According to HSE06, a defect pair of a substitutional aluminum dopant and a substitutional gallium dopant in diamond cubic Si (space group Fd-3m) (spin state with total moment 1 μB for defect charge -1 and 0 μB for defect charge -2) (remark: the pair isn't bound at some charges; such values missed their lab check) has a full width at half maximum of the emission band at 0 K for hole capture at charge -2 of 0.16 eV.
At the HSE06 level, a defect pair of an oxygen vacancy and a hydrogen interstitial defect in monoclinic HfO2 (4-fold Hf-coordinated O site, mean distance 2.20 Å, total magnetic moment 1 μB for q = 0 and 0 μB for q = -1, metastable configuration for q = 0) (remark: one charge is never the lowest (negative U); one vibration describes it poorly; the host also self-traps holes; such values missed their lab check) shows a full width at half maximum of the emission band at 0 K for hole capture at charge -1 of 0.48 eV.
At the HISS level, a niobium atom occupying an aluminum lattice site in α-Al2O3 (spin state with total moment 1 μB for defect charge +1 and 2 μB for defect charge 0) (remark: such values missed their lab check) shows a full width at half maximum of the emission band at 0 K for electron capture at charge +1 of 0.77 eV and a full width at half maximum of the emission band at 0 K for hole capture at charge 0 of 0.73 eV.
According to r²SCAN, a rhodium atom occupying a hafnium lattice site in ordered Hf0.5Zr0.5O2 (space group Pc) (spin state with total moment 2 μB for defect charge +1 and 1 μB for defect charge 0) (remark: such values missed their lab check) has a full width at half maximum of the emission band at 0 K for electron capture at charge +1 of 0.47 eV.
At the DD-r2SCAN level, a defect pair of a boron atom occupying a carbon lattice site and a carbon vacancy in 4H-SiC (C(k) and C(k) sites, total magnetization 1 μ_B (q = 0) and 0 μ_B (q = -1)) (remark: a lower electronic state was found; such values missed their lab check) shows a full width at half maximum of the emission band at 0 K for electron capture at charge 0 of 0.41 eV and a full width at half maximum of the emission band at 0 K for hole capture at charge -1 of 0.43 eV.
At the DD-r2SCAN level, a nitrogen atom occupying an oxygen lattice site in zircon-type HfSiO4 (net magnetization 2 μB (q = +3), 1 μB (q = +2), metastable geometry for q = +2) (remark: one charge is never the lowest (negative U); the same atoms are lower as another defect; the spin is unsure; such values missed their lab check) shows a full width at half maximum of the emission band at 0 K for electron capture at charge +3 of 0.62 eV.
According to HSE06, a fluorine atom occupying a tellurium lattice site in cubic CdTe (spin state with total moment 1 μB for defect charge 0 and 0 μB for defect charge -1) (remark: one charge is never the lowest (negative U); it has rearranged away from the named sites; such values missed their lab check) has a full width at half maximum of the emission band at 0 K for hole capture at charge -1 of 0.15 eV.
At the DD-r2SCAN level, Ga on Zn's site next to a vacancy of In in InGaZnO4 (space group P2/m) (with its cations ordered, on the In site with 6 O neighbours at a mean 2.19 Å, net spin 1 μB at charge +1 and 2 μB at charge 0, in a metastable form at charge +1) (remark: may be a broken-symmetry spin state; one charge is never the lowest (negative U); the same atoms are lower as another defect; such values missed their lab check) shows a full width at half maximum of the emission band at 0 K for electron capture at charge +1 of 0.51 eV.
According to r²SCAN, a carbon interstitial defect in monoclinic ZrO2 (space group P21/c) (net magnetization 1 μB (q = -1), 0 μB (q = -2), metastable geometry for q = -2) (remark: one charge is never the lowest (negative U); the host also self-traps holes; such values missed their lab check) has a full width at half maximum of the emission band at 0 K for hole capture at charge -2 of 0.55 eV.
At the DD-r2SCAN level, a scandium atom occupying a silicon lattice site in sinoite (Si2N2O) (spin state with total moment 2 μB for defect charge +1 and 1 μB for defect charge 0) (remark: such values missed their lab check) shows a full width at half maximum of the emission band at 0 K for electron capture at charge +1 of 0.70 eV.
According to HISS, a defect pair of a zinc atom occupying an aluminum lattice site and a nitrogen vacancy in wurtzite AlN (spin state with total moment 1 μB for defect charge +1 and 0 μB for defect charge 0) (remark: such values missed their lab check) has a full width at half maximum of the emission band at 0 K for electron capture at charge +1 of 0.55 eV and a full width at half maximum of the emission band at 0 K for hole capture at charge 0 of 0.53 eV.
At the DD-r2SCAN level, a nitrogen atom occupying an oxygen lattice site in anatase (TiO2) (spin state with total moment 1 μB for defect charge 0 and 0 μB for defect charge -1) (remark: one charge is never the lowest (negative U); such values missed their lab check) shows a full width at half maximum of the emission band at 0 K for electron capture at charge 0 of 0.63 eV.
According to HISS, a magnesium atom occupying a tin lattice site in cassiterite (SnO2) (spin state with total moment 3 μB for defect charge +1 and 2 μB for defect charge 0) (remark: the same atoms are lower as another defect; the spin is unsure; such values missed their lab check) has a full width at half maximum of the emission band at 0 K for electron capture at charge +1 of 0.55 eV.